## LaRh2Pd4 [I4/mmm]
r²SCAN-L results
computed bandgap: 0.00 eV

## Al3 Mo4 Ti1 [I4/mmm], at the lattice parameters of TiCu$_4$Al$_3$
DFT-HSE06 results
remark: doubtful: it relaxed to a cell whose proportions differ from the given one's by over 8%
computed bandgap: 0.00 eV

## Br3 Rh1 [C2/m], at p = 1 GPa
HSE06+D3 results
computed bandgap: 2.56 eV

## Ca1 Ga1 Pt2 Sr1 [Imm2], biaxial ε$_∥$ = -0.5%, (010) plane
HSEsol results
computed bandgap: 0.00 eV

## Ta2TiSi2C5 [P3m1], -4.5% biaxial strain in the (11-20) plane
WC results
computed bandgap: 0.00 eV

## Ba1 Bi2 Ca1 I2 O4 [Amm2], biaxial ε$_∥$ = +1%, (001) plane
DFT-HSE06 results
computed bandgap: 3.80 eV

## Br5 Cs2 I1 Th1 [I4mm], -0.8% axial strain in the [100] direction
r²SCAN+rVV10 results
computed bandgap: 4.12 eV

## CoSiN2 [P63/mmc], on the lattice of CoCN2
DFT-PBEsol results
computed bandgap: 0.00 eV